Task: estimate the RPBE on r²SCAN geometries result for one impact of a neutral 5 eV Cl atom on monolayer of WS2 (incident along the normal, aimed at a point 0.1 Å from the highest W atom, on a line that passes 1.77 Å from S at the top and 1.80 Å from S at the top, slab at 0 K, at the moment of the greatest force on the projectile) (remark: not checked against measurements; one trajectory, not a mean).
Answer: E_pot relative to the resting slab plus the isolated projectile 3.84 eV

Task: estimate the PBEsol on r²SCAN geometries result for one impact of a neutral 25 eV Ar atom on bare amorphous InGaZnO4 (incident along the normal, aimed at a point 0.1 Å from the middle of the widest gap between the top atoms, on a line that passes 1.13 Å from O 1.8 Å below the top and 1.83 Å from Zn 2.4 Å below the top, slab at 0 K, at the moment of the greatest force on the projectile) (remark: not checked against measurements; one trajectory, not a mean; a learned potential made the glass).
Answer: E_pot relative to the resting slab plus the isolated projectile 12.87 eV

Q: What does r²SCAN+rVV10 on r²SCAN geometries give for one impact of a neutral 25 eV He atom on Si(100)-(2×1) surface with all dimers doubly occupied by Cl (one per dimer atom) (incident along the normal, aimed at a point 0.1 Å from the highest Si atom, on a line that passes 0.75 Å from Cl 1.9 Å above the top and 0.10 Å from Si at the top, slab at 0 K, at the moment of the greatest force on the projectile) (remark: not checked against measurements; one trajectory, not a mean)?
A: The E_pot relative to the resting slab plus the isolated projectile is 17.20 eV.

Task: estimate the r²SCAN+rVV10 on r²SCAN geometries result for one impact of a neutral 35 eV Ar atom on monolayer WSe2 (incident along the normal, aimed at a point 0.1 Å from the middle of the widest gap between the top atoms, on a line that passes 1.81 Å from Se at the top and 1.94 Å from Se at the top, slab at 0 K, at the moment of the greatest force on the projectile) (remark: not checked against measurements; one trajectory, not a mean).
Answer: E_pot relative to the resting slab plus the isolated projectile 12.53 eV

Task: estimate the r2SCAN result for one impact of a neutral 25 eV H atom on reconstructed F-terminated a-SiO2 surface (incident along the normal, on a line that passes 0.56 Å from F 1.4 Å below the top and 0.92 Å from Si 2.3 Å below the top, slab at 0 K, at the moment of the greatest force on the projectile) (remark: not checked against measurements; one trajectory, not a mean; a learned potential made the glass).
Answer: E_pot relative to the resting slab plus the isolated projectile 20.24 eV

Q: What does r2SCAN give for one impact of a neutral 25 eV Ar atom on β-phase Si3N4(0001) with F at 6.0 per nm² and NH at 6.0 per nm² (incident along the normal, aimed at a point 0.1 Å from the highest Si atom, on a line that passes 0.93 Å from F 1.1 Å above the top and 0.10 Å from Si 0.1 Å below the top, slab at 0 K, at the moment of the greatest force on the projectile) (remark: not checked against measurements; one trajectory, not a mean)?
A: The E_pot relative to the resting slab plus the isolated projectile is 6.78 eV.

Q: What does RPBE on r²SCAN geometries give for one impact of a neutral 25 eV Ar atom on Ge(100)-(2×1), with one Cl on each dimer atom (incident along the normal, aimed at a point 0.1 Å from the highest Ge atom, on a line that passes 0.70 Å from Cl 2.0 Å above the top and 0.10 Å from Ge at the top, slab at 0 K, at the moment of the greatest force on the projectile) (remark: not checked against measurements; one trajectory, not a mean)?
A: The E_pot relative to the resting slab plus the isolated projectile is 11.74 eV.

Q: What does HSE06 on r²SCAN geometries give for one impact of a neutral 15 eV Ar atom on Si0.5Ge0.5(100)-2×1 passivated with one chlorine atom per dimer atom (incident along the normal, on a line that passes 0.53 Å from Cl 2.0 Å above the top and 1.22 Å from Ge at the top, slab at 0 K, at the moment of the greatest force on the projectile) (remark: not checked against measurements; one trajectory, not a mean)?
A: The E_pot relative to the resting slab plus the isolated projectile is 7.60 eV.